DFT results

* monoclinic HfO2 [P21/c], Os on Hf's site, net spin 1 μB at charge -3 and 0 μB at charge -4, in a metastable form at charge -3: DD-r2SCAN (remark: one charge is never the lowest (negative U); such values missed their lab check) relaxation energy in charge state -3, from the equilibrium geometry of charge state -4 0.98 eV, Huang–Rhys factor S for relaxation in charge state -3 from the geometry of charge state -4 25, ħω_eff, charge state q = -3, along the -3/-4 configuration coordinate 32 meV, relaxation energy in charge state -4, from the equilibrium geometry of charge state -3 0.98 eV, Huang–Rhys factor S for relaxation in charge state -4 from the geometry of charge state -3 24, ħω_eff, charge state q = -4, along the -3/-4 configuration coordinate 34 meV
* clean Si(100)-p(2×2) (buckled dimers) + 10.2 Cl/nm², one impact of a neutral 25 eV Ar atom, incident along the normal, aimed at a point 0.1 Å from the middle of the widest gap between the top atoms, on a line that passes 0.29 Å from Cl 1.1 Å below the top and 0.60 Å from Si 3.0 Å below the top, slab at 0 K: PBEsol on r2SCAN geometries (remark: not checked against measurements; one trajectory, not a mean) reaction energy for initial slab + free projectile → relaxed slab + outgoing species at rest 3.58 eV
* amorphous-phase InGaZnO4, O atom (neighbours Ga at 1.91 Å (which has 3 O), Zn at 2.02 Å (4 O), Zn at 2.07 Å (4 O), Zn at 2.08 Å (4 O); 2.74 Å from the defect) at an O vacancy (charge 0; the missing O was bonded to 2 Ga and 1 Zn; nearest metals Ga at 1.4 Å, Ga at 1.5 Å, Zn at 2.8 Å, In at 2.9 Å and In at 3.4 Å): HSE06 on r2SCAN geometries (remark: such values missed their lab check; a learned potential made the glass; includes a lasting rearrangement of the glass) ¹⁷O NMR quadrupolar coupling parameter C_Q -3.17 MHz, quadrupolar asymmetry parameter η_Q 0.75
* α-cristobalite SiO2(101) with a single-silanol density of 4.9 nm⁻², band of the umbrella of CH3 bonded to N (4 modes per cell) at the reacting site after the step O-H* + SiMe2(NMe2)2 → O-SiMe(NMe2)2* + CH4, 1.6 nm² cell: DFT-PBEsol (remark: such values missed their lab check in r2SCAN+rVV10; the product may have lower forms) intensity-weighted average harmonic wavenumber 1388 cm-1
* amorphous Al2O3 with 7.2 OH per nm², reaction [C4H9O3P]H* + HfCl4 → [C4H9O3P]HfCl3* + HCl at a full inhibitor layer of butylphosphonic acid (bound by BuPO3H2 + OH* → PC4H10O3* + H2O; 5.4 per nm²), 1.11 nm² cell: r2SCAN+rVV10 (remark: not checked against measurements; from a constrained structure, not a true saddle; one patch of a glass that a learned potential made; the reference layer relaxed to a lower form; the slab has a lower form; the top may be a constrained point on the way into the layer) transition-state energy relative to the separated reactants 0.39 eV
* B1 MgO, Mg-site Au (Au_Mg), in its lowest form at each charge: DFT-r2SCAN (remark: not checked against measurements) one third of the trace of the isotropic elastic dipole tensor, Tr(P)/3, in the -1 charge state with the Fermi energy at the valence-band edge (positive if the defect expands the lattice) 15.3 eV
* wet-etch step in which HF in water breaks the Si-O bond of the SiO2 cluster model Si(OH)3-OSiH3, 2 further explicit waters, etchant at 1 mol/L, associative path: r2SCAN-D4/SMD//B3LYP-D4 (remark: this method missed its lab check; in ωB97M-V/SMD it lies below a neighboring minimum, so is no barrier from that side) Gibbs free energy of the second transition state (H transfer) relative to the separated reactants at 25 °C 33.7 kJ mol⁻¹, Gibbs free energy of TS3 (Si-O bond cleavage) relative to the separated reactants at 25 °C 37.1 kJ mol⁻¹
* bond scission of adsorbed CH3NHCH2 that gives CH3NHCH* and H* on ruthenium (10-11): rev-vdW-DF2 (remark: not checked against measurements) reaction energy at infinite separation of the adsorbed species -0.35 eV
* the gas-phase dissociative electron attachment e⁻ + SbHBr → SbBr + H⁻: ωB97M-V//ωB97X-D3(BJ) (remark: not checked against measurements) reaction threshold energy from thermochemistry at 0 K 1.75 eV
* bare TiN(100) surface, reaction RuCp2 → C10H9Ru* + H* (by C-H scission, with the H going to the surface's N; RuCp2 = bis(cyclopentadienyl)ruthenium) at a full inhibitor layer of acetylacetone (enol) (bound by Hacac → C5H7O2* + ½ H2; 3.4 per nm²), 1.78 nm² cell, gas at 10 Pa: transition-state theory on rev-vdW-DF2//r2SCAN+rVV10 (remark: not checked against measurements; from a constrained structure, not a true saddle; with estimated vibrations) Arrhenius activation energy referenced to the adsorbed state at 250 °C 5.55 eV, common logarithm of the forward reaction rate coefficient (per second, from the adsorbed state) at 250 °C -40.7, log10 of the reaction probability per surface collision at 250 °C -53.2
* net ALD reaction RhF6(g) + 3/2 CH3OH(g) → Rh(s) + 6 HF(g) + 3/2 CO(g): ωB97M(2) with measured sublimation enthalpies (remark: the same calculation in ωB97M-V missed its lab check) enthalpy of reaction at 298 K -8.27 eV
* A15 Mo3Sn: LAK (remark: not checked against measurements) ρλ at constant λ 9.83 ×10⁻¹⁶ Ω m²
* the Al adatom on Al/Zr-terminated P6/mmm Zr4Al3(10-11), top atoms shifted to the lowest form found in the cut's own cell: RPBE (remark: the same calculation in r2SCAN missed its lab check on pure metals' adatoms; uses lower magnetic states in which it wasn't relaxed) migration barrier along [010] 0.21 eV, E_f + E_m, diffusion ∥ [010], stoichiometric, 300 °C 1.09 eV, migration energy E_m for motion across [010] 0.98 eV, E_a of diffusion ⊥ [010], formation energy included, stoichiometric crystal at 300 °C 1.86 eV
* one Ni atom on substrate-free monolayer 1H-WS2 with a W-centred vacancy including three of its first-shell S atoms (cut from the top face): RPBE on r2SCAN+rVV10 geometries (remark: not checked against measurements; assumes that the spin changes freely; leaving the opening costs more) penetration barrier from above, relative to the landing site 0.02 eV, bottom-to-top penetration barrier (E_b) from the as-landed adsorbed state 0.03 eV
* polar Pca2₁ HfO2 containing Al on 6.25% of cation sites together with compensating O-site vacancies on 1.56% of O sites, stress-free, one quasi-random Hf30Al2O63 cell, single domain, axis 1 the long one and 3 along the polarization as counted from fluorite: DFT-r2SCAN (remark: not checked against measurements) piezoelectric tensor component e33 -1.22 C m⁻², piezoelectric tensor component e31 -2.00 C m⁻², piezoelectric tensor component e32 -1.49 C m⁻², piezoelectric tensor component e15 -0.36 C m⁻², piezoelectric tensor component e24 0.85 C m⁻²
* silyl-transfer reaction GeH4 + Si2H6 → GeH3SiH3 + SiH4 in the gas phase: ωB97M-V//ωB97X-D3(BJ) (remark: not checked against measurements) enthalpy change from reactants to products at 298 K -16.0 kJ mol⁻¹, molar Gibbs energy change on reaction at 100 °C and a pressure of 1 bar -17.9 kJ mol⁻¹, molar Gibbs energy change on reaction at 200 °C and a pressure of 1 bar -18.4 kJ mol⁻¹, molar Gibbs energy change on reaction at 300 °C and a pressure of 1 bar -18.9 kJ mol⁻¹, molar Gibbs energy change on reaction at 400 °C and a pressure of 1 bar -19.4 kJ mol⁻¹
* perovskite-type SrTiO3 in which barium replaces 4 of the strontium atoms in 8 formula units, one quasi-random cell, (001) film at -1% biaxial strain, space group P42mc, pseudocubic axes a ≤ b, single domain at 0 K and fixed strain: DFT-PBEsol (remark: the same calculation in r2SCAN+rVV10 missed its lab check; for one orientation of the dopants; the cell is polar, so this may be a frozen ferroelectric's response; r2SCAN+rVV10 missed a lab check of how strain shifts anatase's soft mode; omits the quantum motion that keeps real SrTiO3 non-polar) through-thickness polarization induced by a 1 MV/cm field (polarity with the stronger response) 3.79 μC cm⁻², stored energy density at an out-of-plane field of 1 MV/cm in the softer direction 1.93 J/cm³
* planar-constrained hexagonal h-Al0.75Sc0.25N with 16.7% of the cations replaced by Ga, clamped to the wurtzite phase's (0001) plane at 0% biaxial strain, one quasi-random Al28Sc12Ga8N48 cell: r2SCAN+rVV10 ECN(N) 3.4, mean N bond length 1.881 angstrom
* the fcc Cu(111) / Os2Al3-type Ru2Al3(110) junction, listed from the bottom up, matched at 12:2 surface cells, strained by up to 2.6%, each crystal's close-packed rows turned from the last one's by 11°: DFT-r2SCAN (remark: an idealized interface) net Bader charge per unit area of the lower Cu -3.0 e/nm², net Bader charge per unit area on the top Ru2Al3 3.0 e/nm²
* an O vacancy with 2 N in place of 2 O beside it near the interface of amorphous SiO2 on amorphous InGaZnO4 (model 2), 3.2 Å into the amorphous InGaZnO4 from interface 1: DFT-r2SCAN (remark: one site in one model; one charge is only metastable; the glass itself may hold the carrier; the defect moves or rebonds away from this site; includes a wider rearrangement of the stack; an unsure charge correction; the same calculation in HSE06 missed its lab check) thermodynamic charge-state transition energy (+4/+3) measured from the valence band top of amorphous InGaZnO4 1.82 eV
* SiBr3CH3 adsorbed on Si/Ti-terminated C54-TiSi2(131) (axes a < b < c): rev-vdW-DF2 (remark: this method missed its lab check) adsorption energy E_ads (negative = bound) -1.16 eV, E_f (vs. CH4(g), SiH4(g), HBr(g), H2(g)) -3.41 eV
* bare Co(0001), ordered monolayer of the carboxylic acid C5H10O2 (R-COOH → RCOO* + ½ H2, R = butyl), 3.81 molecules per nm², 1 per cell: optB88-vdW on rev-vdW-DF2 geometries (remark: this kind of calculation missed its lab check; such changes were mostly too negative; noisy by about 0.05 eV) ΔΦ -1.35 eV
* the aqueous oxidation of the Ge-H bond of GeH(GeH3)2-H (a cluster model of germanium) by H2O2 with HF, 3 further explicit waters, etchant at 1 mol/L, its parts already together, one-step oxidation: B3LYP-D4/C-PCM (remark: this method missed its lab check; B3LYP-D4 and ωB97M-V disagree, so the saddle may be misplaced; ωB97M-V's barriers for Ge and SiGe are far above those from measured etch rates) Gibbs free energy increase at 25 °C between the two points that define the ωB97M-V barrier 106.7 kJ mol⁻¹
* clean Pt(111), reaction BuPO3H2 → C4H10O3P* + H* (by C-H scission; BuPO3H2 = butylphosphonic acid), 1.07 nm² cell, gas at 10 Pa: transition-state theory on r2SCAN+rVV10 (remark: this method missed its lab check on sticking probabilities; its electronic state is in doubt; with estimated vibrations) log10(ν / s⁻¹) of the reaction out of the adsorbed state at 250 °C 12.4, common logarithm of the forward reaction rate coefficient (per second, from the adsorbed state) at 250 °C 4.8
* amorphous In-Zn-O with In:Zn = 1:3, O atom (bonded to 4 Zn; 2.91 Å from the defect) at interstitial H (charge +1; as a hydroxyl; nearest metals Zn at 2.5 Å, Zn at 2.5 Å, Zn at 2.5 Å, Zn at 2.6 Å and Zn at 2.7 Å): DFT-r2SCAN (remark: not checked against measurements; a learned potential made the glass; without the cell's charged background, about 0.2 eV higher per unit of positive charge; with the core hole its sign may differ) initial-state chemical shift of the O 1s binding energy from its mean in the defect-free film 0.12 eV, O 1s binding energy shift without final-state effects, relative to the same atom in the absence of the defect -0.11 eV
* Si0.5Ge0.5(100)-(2×1), with one Cl on each dimer atom, etch step (*Si)GeCl3 → *SiCl + GeCl2(g) (GeCl2 leaving; once the site has reacted with 2 HCl), at the Ge that starts bonded to Cl at 2.15, Cl at 2.16, Cl at 2.16 and Si at 2.45 Å, whose 2.16 Å bond breaks, whose 2.45 Å bond breaks, 1.22 nm² cell: r2SCAN+rVV10 (remark: includes the strain of a crowded layer; may include the relief of strain in an etched pit; one random arrangement of the alloy) Δμ per cell along the outward normal (final minus initial surface, any gaseous product removed) 0.06 e Å
* amorphous Ga-Zn-O with Ga:Zn = 1:2, O atom (bonded to 1 Ga and 3 Zn; 3.70 Å from the defect) at an O vacancy (charge +2; the missing O was bonded to 1 Ga and 2 Zn; nearest metals Zn at 2.1 Å, Ga at 2.5 Å, Zn at 2.5 Å, Ga at 2.6 Å and Ga at 3.7 Å): DFT-r2SCAN (remark: such values missed their lab check; a learned potential made the glass; the sign means little, as η is near 1) ¹⁷O NMR quadrupolar coupling parameter C_Q -2.14 MHz, quadrupolar asymmetry parameter η_Q 0.91
* one CH4 molecule on free-standing monolayer h-BN with a six-atom hole (one ring) whose 6 rim atoms each carry one H: transition-state theory on RPBE-D3(0) on r2SCAN+rVV10 geometries (remark: not checked against measurements; rough, by a factor of ten or more; no tunnelling) log10 of the crossing frequency in s⁻¹ through a single pore from the gas at 1 bar, 25 °C -25.2, log10 of the crossing frequency in s⁻¹ through a single pore from the gas at 1 bar, 400 °C -8.3
* free-standing monolayer h-BN with a four-atom hole (one N and its three neighbours) whose 6 rim atoms each carry one H, plus one adsorbed Fe atom: RPBE on r2SCAN+rVV10 geometries (remark: not checked against measurements) cross-layer diffusion barrier starting at the landing site 0.73 eV
* H2 adsorbed on Mo(110) precovered with 8.0 H per nm², 1.12 nm² cell: rev-vdW-DF2 (remark: it may split as it lands) shortest H-Mo distance (adsorbate H, surface Mo) 1.90 angstrom, H–H bond length in the adsorbate 0.87 angstrom
* Ruddlesden-Popper-type Sr2HfO4, (001) film at -2% biaxial strain, space group Pbca: DFT-PBEsol (remark: not checked against measurements) strain energy relative to the unstrained cell 26.9 meV per formula unit, ½(σ_11 + σ_22) in the film plane (positive when tensile) -1.6 GPa
* a-In–Ga–Zn–O with cation ratio In:Ga:Zn = 4:1:1, Zn atom (neighbours O at 1.92, 1.98 and 2.06 Å; H at 1.74 Å; nearest metal Zn at 2.74 Å; 1.74 Å from the defect) at interstitial H (charge -1; as H on metal; nearest metals Zn at 1.7 Å, In at 2.3 Å, In at 2.4 Å, In at 2.5 Å and In at 3.0 Å): LAK on r2SCAN geometries (remark: such values missed their lab check; a learned potential made the glass; usually not the lowest form at this charge; includes a lasting rearrangement of the glass; the sign means little, as η is near 1) zinc-67 quadrupolar coupling C_Q 24.1 MHz, quadrupolar asymmetry parameter η_Q 0.87